DFT results

crystal & system & theory & remark & result \\
\hline
dmap adsorbed on Al-terminated θ-CuAl2(001) precovered with 2.7 dmap per nm² & 1.83 nm² cell, dmap: 1-dimethylamino-2-propoxide & rev-vdW-DF2 & the surface itself rearranges; the layer rearranges into a higher form than its reference, and a lower one may exist; the search may have missed a lower arrangement of the layer & nearest surface Al distance from adsorbate O 1.79 Å; maximum C–C bond distance in the adsorbate 1.54 Å; C–O bond length in the adsorbate 1.41 Å; max. C-N bond length (adsorbate) 1.47 Å \\
EtCOOH adsorbed on bare α-Al2O3(0001) & 0.73 intact molecules per nm² & r2SCAN+rVV10 & at best metastable, as a reacted form is lower in r2SCAN+rVV10 & minimum O-Al distance between adsorbate O and surface Al 1.87 Å; largest C-O bond length change upon adsorption -0.035 Å; largest change in d(C–C) from the free to the adsorbed molecule 0.022 Å \\